first transition state in the aqueous cleavage of the Hf-O bond of Hf(OSiH3)2(OH)-OSiH3 (a cluster model of a silicate of Hf) by HCl, 3 further explicit waters, etchant at 1 mol/L, its parts already together, a path on which the metal first binds the new group; at this point: Hf-Cl forms / ωB97M-V/SMD//B3LYP-D4 / Hf–O(leaving group) Wiberg bond index 0.77 / IAO partial charge of the central Hf 1.70 e / net atomic charge of the leaving O from IAO population analysis -0.95 e / Hf-Cl Wiberg bond order (forming bond) 0.14
wurtzite zinc(II) oxide, substitutional vanadium impurity at the Zn site, charge state +1, S = 1, approximately C_3v symmetry / DD-PBE0 on HSE06 geometries / integrated spin density summed over all O sites 0.13 electrons / integrated spin density summed over all V sites 1.84 electrons / integrated spin density summed over all Zn sites 0.03 electrons
HfZrO4 (Pc), Ga on Hf's site next to a vacancy of O, on the O site with 2 Hf + 1 Zr neighbours at a mean 2.11 Å, net spin 1 μB at charge 0 and 0 μB at charge -1 / HSE06 (remark: one charge is never the lowest (negative U); one vibration describes it poorly; such values missed their lab check) / Huang–Rhys factor for lattice relaxation after the charge-state change -1 → 0, evaluated in charge state 0 67 / effective phonon energy ħΩ in charge state 0, along the 0/-1 configuration coordinate 23 meV / Huang–Rhys factor for lattice relaxation after the charge-state change 0 → -1, evaluated in charge state -1 74 / effective phonon energy ħΩ in charge state -1, along the 0/-1 configuration coordinate 19 meV / emission FWHM at 0 K for electron capture in charge state 0 0.44 eV
carbon (Fd3̄m), C vacancy at the 90° Shockley partial, Burgers vector 1/6⟨112⟩, line along ⟨110⟩, glide plane (111), core structure: glide set, with the double-period reconstruction, one defect per 10.1 Å of line / r2SCAN (remark: this method missed its lab check in Si) / defect–dislocation binding energy at EF = EV + 0.01 eV, positive for attraction 2.75 eV / defect–dislocation binding energy at EF = EV + 3.88 eV, positive for attraction 3.03 eV
titanium mononitride (Fm3̄m), ordered alloy with Al on 1 of 8 Ti sites, neutral Ti7AlN8 cell of symmetry Fm-3m, in tension along [100], other stresses relaxed / r2SCAN / Cauchy stress at 1% tensile strain 5.16 GPa / Cauchy stress at 2.5% tensile strain 11.7 GPa / Cauchy stress at 5% tensile strain 20.2 GPa / Cauchy stress at 7.5% tensile strain 26.4 GPa / Cauchy stress at 10% tensile strain 30.5 GPa / Cauchy stress at 12.5% tensile strain 32.7 GPa
α-aluminium oxide, F(O)–F(O), charge +1, spin 1/2, about C2 symmetry, nucleus: Al with 4 O at 1.80 to 1.99 Å, with the most spin, mean of 2 alike / r²SCAN on HSE06 geometries (remark: this charge is never the stable one) / ²⁷Al nuclear quadrupole coupling constant (NQCC) -2.09 MHz / net spin within the atom's Voronoi cell 0.229 electrons
bare Pd(111), reaction N2H4 → NH2* + NH2* (dissociative adsorption), 1.05 nm² cell / rev-vdW-DF2//r²SCAN+rVV10 (remark: not checked against measurements; its electronic state is in doubt) / E_ads of the unreacted molecule (negative = bound) -1.24 eV / reaction energy relative to the separated reactants -1.97 eV
gas-phase silylation reaction ScBr₃ + Si₂Cl₆ → Sc(SiCl₃)Br₂ + SiBrCl₃ / transition-state theory with Eckart tunneling on PBE0-D3(BJ)//ωB97X-D3(BJ) (remark: not checked against measurements) / log10 of the high-pressure-limit rate constant (cm³ molecule⁻¹ s⁻¹) at 100 °C -25.3 / log10 of the high-pressure-limit rate constant (cm³ molecule⁻¹ s⁻¹) at 200 °C -23.3 / log10 of the high-pressure-limit rate constant (cm³ molecule⁻¹ s⁻¹) at 300 °C -22.0 / log10 of the high-pressure-limit rate constant (cm³ molecule⁻¹ s⁻¹) at 400 °C -21.0